PBEsol at r2SCAN's lattice gives the complex formed by Si at the Al position and a H interstitial in theta-aluminum(III) oxide (charge 0, C1 symmetry, local vibrational mode: the 2nd highest of 3) a harmonic wavenumber of 1676 cm-1.

unimolecular rate theory on ωB97M-V//PBE0-D3(BJ) gives gaseous CF2C(OH)CHC(CF3)OH (10 Pa diluted in 100 Pa N2) (remark: this method missed its lab check on main-group rates; faster routes may be missing) a log10 of the total one-step unimolecular decomposition rate in s⁻¹ (100 °C) of -12.7, a log10 of the total one-step unimolecular decomposition rate in s⁻¹ (200 °C) of -7.1, a log10 of the total one-step unimolecular decomposition rate in s⁻¹ (300 °C) of -3.5, a log10 of the total one-step unimolecular decomposition rate in s⁻¹ (400 °C) of -1.0 and a temperature at which the total one-step unimolecular decomposition rate reaches 0.01 s⁻¹ of 355 °C.

DFT-HSE06 predicts that Hg at the Sn position in cassiterite (tin(IV) oxide) (charge +1, spin 1/2, about C2h symmetry, nucleus: Sn with 6 O at 2.03 to 2.07 Å, 2.04 Å from the atom with the most spin, mean of 2 alike) has a net spin on the atom (in its Voronoi cell) of -0.001 electrons, a net s spin on the atom (in its PAW sphere) of -0.003 electrons, a net p spin on the atom (in its PAW sphere) of -0.002 electrons, a net d spin on the atom (in its PAW sphere) of 0.004 electrons and a net f spin on the atom (in its PAW sphere) of 0.001 electrons.

r2SCAN ΔSCF on r2SCAN+rVV10 geometries predicts that an O atom (bonded to H and C; donating an H bond to F) of intact adsorbed EtCOOH on HfO2(-111) (monoclinic, fluorinated, F coverage 18.3 nm⁻²) (θ = 0.76 nm⁻²) (remark: its lab check passed, but had no case like this; the surface is metastable, as it has a lower form; a bond of the surface opens) has a core-level O 1s binding energy (from the vacuum level of the adsorbate-free surface, calibrated to one measured line) of 540.42 eV, a core-level O 1s binding-energy shift (relative to the substrate's own line) of 2.58 eV, an initial-state part of the O 1s shift (relative to the substrate's own line) of 0.95 eV and a final-state (screening) part of the O 1s shift (relative to the substrate's own line) of 1.63 eV.

CCSD(T)//ωB97X-D3(BJ) predicts that the electron-impact fragmentation of ZrCl3(OAc) gas into the positive ion ZrCl3⁺ and the negative ion OAc⁻ (remark: not checked against measurements) has a thermochemical threshold energy at 0 K of 10.07 eV.

r2SCAN+rVV10 gives an unsupported 6-cation-layer (001) slab cleaved from ferroelectric o-HfO2 (Pca21) (1 Ti_Hf per 1×2 surface cell (52 Å²) in cation layer 1 from the P+ surface, 2 × (OH⁻ on P+, H⁺ on P−) adsorbed per cell, polar axis ∥ [001]) (remark: not checked against measurements) a mean change on doping in the bond vectors of cation layer 1 (counted from the polarization's positive face) of 0.09 Å, a mean change on doping in the bond vectors of cation layer 2 (counted from the polarization's positive face) of 0.03 Å, a mean change on doping in the bond vectors of cation layer 3 (counted from the polarization's positive face) of 0.01 Å, a mean change on doping in the bond vectors of cation layer 4 (counted from the polarization's positive face) of 0.00 Å, a mean change on doping in the bond vectors of cation layer 5 (counted from the polarization's positive face) of 0.00 Å and a mean change on doping in the bond vectors of cation layer 6 (counted from the polarization's positive face) of 0.00 Å.

LAK on r2SCAN geometries gives Ge-site-doped SiGe (F-43m) with 3.7×10²⁰ Zn atoms per cm³ (1.56% of that sublattice) (ordered alloy, periodically repeated neutral dopants, lattice constants fixed at the undoped r2SCAN values, no SOC) (remark: the same calculation in HSE06 missed its lab check) a computed change in the band gap (undoped host with as many holes in jellium) of 0.015 eV, an optical effective mass (undoped host with as many holes in jellium) of 0.335 m_e and a unscreened plasma energy (undoped host with as many holes in jellium) of 1.74 eV.

DFT-HSE06 gives N_O near the interface of the SiO2-capped polar faces of Al0.25Ga0.75N (2.5 Å into amorphous SiO2 from interface 2 (N face, (000-1), of Al0.25Ga0.75N), site bonded to 2 Si) (remark: one site in one model; includes a wider rearrangement of the stack; not converged with the cell's size; this method missed its lab check; includes rebonding) a vertical level above valence band of Al0.25Ga0.75N (charge +2 to +1) of 2.65 eV, a relaxation energy after the vertical transition (charge +2 to +1) of 1.74 eV and a mass-weighted displacement ΔQ between the charge states (+2/+1) of 14.1 amu^½ Å.

r2SCAN+rVV10 predicts that the etch step (*O)SiF3 + HF(g) + HF(g) → *OH + HF(g) + SiF4(g) (HF breaking the last Si-O back bond, with a second HF as the proton's relay; once the site has reacted with 2 HF) on α-cristobalite SiO2(101) with 4.9 NH2 per nm² (1.63 nm² cell) (remark: not checked against measurements; a better way to the gas may need less; the surface is metastable, as it has a lower form) has a desorption energy of both gaseous products of 1.17 eV.

DFT (LDA) gives B3-type Al0.67Sc0.33N with cation-site occupancies of 4.17% Mg and 4.17% Ti (unstressed, disorder represented by a single Al28Sc16Ti2Mg2N48 quasirandom cell) (remark: not checked against measurements) a lattice constant a of 4.516 Å.

LC-ωPBE-D3(BJ)/SMD//B3LYP-D4 gives the aqueous cleavage of the Al-N bond of AlCl2(H2O)-NH2 (a cluster model of AlN) by water (3 further explicit waters, in pure water, hydrolysis) (remark: this method missed its lab check; the metal has fewer neighbors than in many solids, so may react far more easily than its film; the metal may hold too few waters; ωB97M-V's barriers on metals are below measured ones) a Gibbs energy barrier at 25 °C (largest rise from the reactants or any minimum reached first) of 35.5 kJ/mol and a log10 of the Eyring rate per bond in s⁻¹ (25 °C, in pure water) of 6.6.

DFT-r2SCAN predicts that an O atom (bonded to 3 Ga; 2.72 Å from the defect) at interstitial H (charge -1; as H on metal; nearest metals Ga at 1.7 Å, In at 1.9 Å, Ga at 3.1 Å, Ga at 3.2 Å and In at 3.2 Å) in amorphous indium-gallium oxide (1:2 In:Ga) (remark: such values missed their lab check; a learned potential made the glass; usually not the lowest form at this charge; includes a lasting rearrangement of the glass) has a quadrupole coupling C_Q of ¹⁷O of 5.34 MHz and a field-gradient asymmetry η of 0.39.

DFT-r2SCAN predicts that a Ga atom (bonded to 4 O; 2.45 Å from the defect) at interstitial H (charge +1; as a hydroxyl; nearest metals Ga at 2.2 Å, Ga at 2.4 Å, Zn at 2.5 Å, Zn at 2.7 Å and Zn at 2.9 Å) in amorphous gallium-zinc oxide (1:2 Ga:Zn) (remark: not checked against measurements; a learned potential made the glass; without the cell's charged background, about 0.2 eV higher per unit of positive charge; with the core hole its sign may differ) has an initial-state Ga 1s binding-energy shift (relative to its element's mean in the defect-free film) of 0.12 eV and an initial-state Ga 1s binding-energy shift (relative to the same atom without the defect) of 0.21 eV.

DFT-PBEsol gives a single Zn adatom on a free monolayer of MoS2, with one top S in 16 missing (no chemical reaction with the support) (remark: the same calculation in r2SCAN+rVV10 missed its lab check) a binding energy against the free atom (positive if bound) of 0.97 eV.

r2SCAN-D4//ωB97X-D3(BJ) predicts that the gas-phase dissociative ionization e⁻ + WCl5(OSiMe3) → WCl4(OSiMe3) + Cl⁺ + 2 e⁻ (remark: not checked against measurements) has a thermochemical threshold energy at 0 K of 15.60 eV.

DFT-r2SCAN predicts that a threefold-coordinated Ge with two Si and one Ge neighbours and an unpaired dangling bond, near SiO2 on relaxed Si0.5Ge0.5(001) (0.5 Å into the Si0.5Ge0.5 from interface 2, total charge 0, reaction: Ge• + NH3 → Ge-NH2 + H) (remark: one path at one site in one model; the bonds that change differ from those named; the released atom ends up bonded, not free; only H's modes are counted; not checked against measurements) has a zero-point correction to the forward barrier (with hydrogen) of -0.207 eV, a zero-point correction to the forward barrier (with deuterium) of -0.147 eV, a zero-point correction to the reverse barrier (with hydrogen) of -0.076 eV, a zero-point correction to the reverse barrier (with deuterium) of -0.054 eV, a zero-point correction to the reaction energy (with hydrogen) of -0.131 eV and a zero-point correction to the reaction energy (with deuterium) of -0.093 eV.

r2SCAN+rVV10 gives a C atom (bonded to 3 H and In; one of 3 alike) of intact adsorbed InMe3 on bare CoSi2(111), ending in a Si-Co-Si trilayer (coverage 0.91 per nm²) (remark: at best metastable, as a reacted form is lower) a bond length C-H of 1.09 Å, a bond length C-In of 2.21 Å and a height above the adsorbate-free surface's top heavy atom of 3.0 Å.

rev-vdW-DF2//r2SCAN+rVV10 gives the ligand transfer F* + HCl → Cl* + HF, which hands Cl to a top Hf atom (originally bonded to 6 F) on (-111) HfF4 (cell area 1.78 nm²) (remark: r2SCAN+rVV10 missed its lab check on barriers; a more strongly bound state lies off this path; the barrier may be largely the molecule's release from another site) an overall barrier (largest rise from any state to a later one, desorption included) of 0.57 eV.

LAK on r2SCAN geometries gives an O atom (neighbours Ga at 1.93 Å (which has 4 O), Zn at 1.93 Å (4 O), In at 2.10 Å (5 O), Zn at 2.34 Å (5 O); H at 2.04 Å; 1.78 Å from the defect) at an O vacancy with one H 3.7 Å away (charge -1; as H on metal; the missing O was bonded to 1 In, 1 Ga and 2 Zn; the metals nearest to the vacant site are Ga at 1.2 Å, Ga at 1.7 Å, Ga at 2.8 Å, Zn at 3.0 Å and In at 3.3 Å) in amorphous InGaZnO4 cooled from the melt at 3 K/ps (remark: such values missed their lab check; a learned potential made the glass; it may ionize in a larger cell; metals trap two of the electrons, and in HSE06 such forms are almost never as stable as charge +1) a quadrupole coupling C_Q of ¹⁷O of 3.78 MHz and a field-gradient asymmetry η of 0.65.

PBEsol ΔSCF on r2SCAN+rVV10 geometries predicts that a W atom (in Cl4W; bonded to 4 Cl, and to 4 Ta of the surface) of the adsorbed product of the step WCl5 → WCl4* + Cl* on clean Ta(110) (θ = 0.81 nm⁻²) (remark: not checked against measurements; the product may have lower forms; less sure for a transition metal in a compound) has a core-level W 4f7/2 binding-energy shift (relative to W bonded to 6 F in gaseous WF6, after adding the adsorbate-free surface's work function) of -9.15 eV.

rev-vdW-DF2 predicts that a single Cl adatom on bare NiAl(110) (remark: not checked against measurements) has an adsorption energy from the free atom (negative if bound) of -3.274 eV.

HSE06 on r2SCAN geometries gives a Ga atom (bonded to 4 O; 3.15 Å from the defect) at an O vacancy holding one H (charge +1; as H on metal; the missing O was bonded to 2 Ga and 1 Zn; nearest metals Ga at 1.7 Å, Zn at 3.0 Å, Ga at 3.0 Å, Ga at 3.2 Å and Ga at 3.5 Å) in amorphous Ga-Zn oxide (Ga:Zn = 2:1) (remark: such values missed their lab check; a learned potential made the glass; includes a lasting rearrangement of the glass) a quadrupole coupling C_Q of ⁷¹Ga of 16.4 MHz.

r2SCAN with HSE06 band edges gives K on Hf's site in HfZrO4 (Cmmm) (with the pure elements as reservoirs) (remark: not checked against measurements) a formation energy with Fermi level in mid gap of 8.59 eV and a most stable charge with Fermi level in mid gap of -3 e.

ωB97X-D3(BJ) predicts that gaseous V(O)Et3 (name: triethyloxovanadium) has a zero-point energy of 5.350 eV.